[r2SCAN+rVV10] bare ruthenium(0001), reaction Ru(EtCp)(dmpd) → C14H19Ru* + H* (by C-H scission; Ru(EtCp)(dmpd) = (2,4-dimethylpentadienyl)(ethylcyclopentadienyl)ruthenium) at a full inhibitor layer of bis(dimethylamino)dimethylsilane (bound by SiMe2(NMe2)2 → SiC6H17N2* + ½ H2; 1.9 per nm²), less one molecule per cell,, slab cell with a surface area of 1.57 nm² (remark: an unconfirmed saddle): reacting C-H distance at the transition state = 1.40 Å, reacting H-Ru distance at the transition state = 1.71 Å, reacting C-Ru distance at the transition state = 2.33 Å
[r2SCAN+rVV10] bare tungsten(110), reaction Hf(MeCp)2Me(OMe) → C14H19HfO* + H* (by C-H scission; Hf(MeCp)2Me(OMe) = methoxo(methyl)bis(methylcyclopentadienyl)hafnium) at a full inhibitor layer of pyridine (bound by pyridine → C5H4N* + ½ H2; 4.7 per nm²), less one molecule per cell,, slab cell with a surface area of 1.48 nm² (remark: the reference layer relaxed to a lower form): reacting C-H distance at the transition state = 1.69 Å, reacting H-W distance at the transition state = 2.79 Å, reacting C-W distance at the transition state = 2.72 Å